According to rigid-ion Morse (force field), ordered Mg0.5Zn0.5O [P3m1] (biaxially strained by -2% in the (0001) plane) has an E_strain of 5.084 meV/atom and a mean in-plane normal stress in the tension-positive convention of -3.579 GPa.